First-principles data

compound; case; method; remark; lower bound on log₁₀(r_TiN(100)/r_SiO₂) at 150 °C; lower bound on log₁₀(r_TiN(100)/r_SiO₂) at 250 °C; lower bound on log₁₀(r_TiN(100)/r_SiO₂) at 350 °C; upper limit of log10 of the uptake rate on TiN(100) over that on SiO₂ at 150 °C; upper limit of log10 of the uptake rate on TiN(100) over that on SiO₂ at 250 °C; upper limit of log10 of the uptake rate on TiN(100) over that on SiO₂ at 350 °C
bare TiN(100) versus amorphous SiO₂ with 4.1 OH per nm²; "initial uptake of RuO4 after the inhibitor butanethiol (100 Pa; a layer with a one-molecule gap in each cell wherever it stays), precursor pressure of 10 Pa"; transition-state theory on optB88-vdW//r2SCAN+rVV10 (no better than guessing on published processes); "r2SCAN+rVV10 missed its lab check on sticking probabilities; first steps on ideal surfaces, not a film's selectivity; one patch of a glass that a learned potential made; the limits are for a further step that takes 1 s or no time; the slab has a lower form; this approach missed its lab check on selectivity; uptake on TiN(100) is rough"; 9.3; 7.7; 6.6; 21.4; 19.8; 18.6